Relaxed structures from a DFT study of the reaction SiH2I2* → SiH2I* + I* on Si-terminated PtSi(011) (axes b < a < c) precovered with 6.3 I per nm²

They can include metastable forms and reference structures, such as a clean host or a free molecule. Learned potentials proposed many of the starting structures, and made any amorphous part.

A slab (I10Pt48Si48), relaxed in rev-vdW-DF2 with the first 48 atoms held:
106
Lattice="13.2958 0 0 -5.9615 11.8844 0 0 0 27.5" pbc="T T F"
Si 6.135 1.099 6
Si 12.101 1.52 6
Si 1.321 4.07 6
Si 7.286 4.491 6
Si -3.494 7.041 6
Si 2.472 7.462 6
Si 4.988 10.012 6
Si -2.342 10.433 6
Pt 3.877 0.831 6.859
Pt 8.06 2.352 6.859
Pt -0.938 3.802 6.859
Pt 3.245 5.323 6.859
Pt 7.544 6.773 6.859
Pt -1.569 8.294 6.859
Pt 2.729 9.744 6.859
Pt 6.912 11.265 6.859
Pt 10.164 0.376 7.21
Pt 1.167 1.826 7.21
Pt 5.35 3.347 7.21
Pt 9.648 4.797 7.21
Pt 0.535 6.318 7.21
Pt 4.834 7.768 7.21
Pt -4.279 9.289 7.21
Pt 0.019 10.739 7.21
Si 7.906 0.108 8.069
Si 10.422 2.658 8.069
Si 3.091 3.079 8.069
Si 5.607 5.629 8.069
Si -1.723 6.051 8.069
Si 0.793 8.601 8.069
Si 6.758 9.022 8.069
Si -4.021 11.572 8.069
Si 4.608 0.151 9.099
Si 7.124 2.701 9.099
Si -0.206 3.122 9.099
Si 2.31 5.672 9.099
Si 8.275 6.093 9.099
Si -2.505 8.643 9.099
Si 3.461 9.065 9.099
Si 5.977 11.615 9.099
Pt 0.567 0.984 9.958
Pt 4.866 2.433 9.958
Pt 9.049 3.955 9.958
Pt 0.051 5.405 9.958
Pt 4.234 6.926 9.958
Pt 8.533 8.376 9.958
Pt -0.58 9.897 9.958
Pt 3.719 11.347 9.958
Pt 6.938 0.473 10.253
Pt 11.17 1.964 10.259
Pt 2.155 3.447 10.34
Pt 6.348 4.938 10.288
Pt -2.683 6.407 10.29
Pt 1.531 7.906 10.273
Pt 5.821 9.398 10.319
Pt -3.272 10.874 10.282
Si 2.863 1.287 11.117
Si 8.933 1.636 11.084
Si -1.948 4.265 11.106
Si 6.523 7.237 11.119
Si -0.708 7.597 11.13
Si 1.711 10.219 11.099
Si 4.141 4.622 11.185
Si 7.807 10.569 11.156
Si -0.465 1.256 12.206
Si 8.009 4.189 12.247
Si 3.205 7.186 12.203
Si 9.208 7.551 12.243
Si 5.524 1.637 12.268
Si 0.757 4.611 12.253
Si -1.611 10.136 12.258
Si 4.371 10.578 12.27
Pt 10.523 0.991 13.046
Pt 5.662 3.877 13.047
Pt 10.021 5.314 13.019
Pt -3.967 9.801 12.995
Pt 0.393 11.319 12.989
Pt 0.904 6.92 13.06
Pt 5.162 8.373 13.091
Pt 3.615 0.503 13.201
Pt 7.834 1.876 13.162
Pt 1.493 2.399 13.152
Pt -1.199 3.444 13.219
Pt 7.29 6.447 13.195
Pt 2.454 9.364 13.189
Pt 6.658 10.893 13.228
Pt 3.024 4.962 13.288
Pt -1.755 7.845 13.266
Si 9.796 3.1 14.089
Si 0.205 9.118 14.12
Si 3.729 2.8 14.194
Si 7.377 8.749 14.152
Si 2.678 11.629 14.178
Si -0.796 5.632 14.271
Si 0.764 0.52 14.485
Si 4.451 6.539 14.501
I 6.503 5.248 15.595
I -3.144 11.146 15.589
I -2.757 6.936 15.764
I 0.386 4.929 16.368
I 9.332 3.096 16.544
I -0.495 1.053 16.572
I 3.46 7.49 16.586
I 0.081 9.604 16.57
I 3.997 2.677 16.678
I 7.401 8.793 16.665
